| compound | space group | theory | rigidity modulus [GPa] | elastic modulus [GPa] |
|---|---|---|---|---|
| Li$_2$ZnSnSe$_4$ | Pc, no. 7 | r²SCAN+rVV10 | 16 | 42 |
| ScTi$_2$N$_2$ | C2/m, no. 12 | r²SCAN | 125 | 307 |
| LaAu$_3$Zn$_2$ | P6/mmm, no. 191 | r²SCAN | 37 | 100 |
| ZnZrN$_2$ | I4$_1$/amd, no. 141 | r²SCAN+rVV10 | 91 | 236 |